Simulation summary

Crystal & Case & Method & Remark & Result \\
\hline
monolayer ZrSe2 on Cd(10-10) & - & r2SCAN+rVV10 & - & change of vacuum level on adding the sheet 0.945 eV \\
Ge in place of Si at the interface of Ti5Si3(10-11) on Si(001) & 1.69×10¹⁴ per cm² & DFT-r2SCAN & an idealized interface; this method failed its lab check & electron barrier 0.10 eV; hole barrier 0.68 eV \\
P-4m2 Si3Ge(112) [diamond structure (110)] on P-4m2 AlGaAs2(100) [zincblende (110)], fit 2 & - & r2SCAN+rVV10 with HSE06 band edges & not checked against measurements & valence offset (film less substrate) 0.40 eV; conduction offset (film less substrate) -0.53 eV \\
Hf$_4$CuSi$_4$/boron phosphide (001) interface & - & DFT-r2SCAN & - & interface energy 1.54 J/m² \\